unsupported (100) nanosheet comprising 6 cationic layers of orthorhombic Pca21-Hf0.5Zr0.5O2, polar axis c, Hf and Zr in alternate planes, 1×2 cell, bare, doped with 1 Ge for Hf per 51 Å² cell, dopants in the second cation layer at the face with the lower vacuum level before doping by one-shot HSE06 on r2SCAN+rVV10 orbitals and geometries (remark: not checked against measurements) → solution energy (taking up rutile GeO2 and giving off monoclinic HfO2) -0.096 eV per Ge
unsupported (001) nanosheet comprising 6 cationic layers of orthorhombic Pca21-ZrO2, polar axis c, 1×2 cell, with 2 × (OH⁻ added on the positive face and H⁺ added on the negative face), doped with 1 Ge for Zr per 53 Å² cell, dopants in the middle layers by r2SCAN+rVV10 (remark: not checked against measurements) → solution energy (taking up rutile GeO2 and giving off monoclinic ZrO2) 0.792 eV per Ge